At the hybrid DFT (HSE06) level, CuInSi₄As₄ (P2/c) shows a net spin moment of 0.00 μB per atom.

According to r2SCAN+rVV10, La₂ZnSb₄ (P-4m2) has a net spin moment of 0.00 μB per atom.

At the hybrid DFT (HSE06) level, ilmenite-type ZnGeO₃ shows a net spin moment of 0.00 μB per atom.

At the DFT (r2SCAN) level, LiPtH (P4/mmm) shows a net spin moment of 0.00 μB per atom.

At the r2SCAN+rVV10 level, K₂MgP (P4/nmm) shows a net spin moment of 0.00 μB per atom.

At the r2SCAN+rVV10 level, CaBeC (Pnma) shows a net spin moment of 0.00 μB per atom.

According to r2SCAN+rVV10, KBaGe₆ (P-6m2) has a net spin moment of 0.00 μB per atom.

At the r2SCAN+rVV10 level, CsCuMgTe2 (I-4m2) shows a net spin moment of 0.00 μB per atom.

According to DFT (r2SCAN), Cs₅GeP₃ (P-62m) has a net spin moment of 0.00 μB per atom.

At the hybrid DFT (HSE06) level, TaO₂F (P-4m2) shows a net spin moment of 0.00 μB per atom.

At the DFT-LDA level, AcTe₂ (P4/nmm) shows a net spin moment of 0.00 μB per atom.

According to DFT (r2SCAN), PdSe2 (Pnnm) has a net spin moment of 0.00 μB per atom.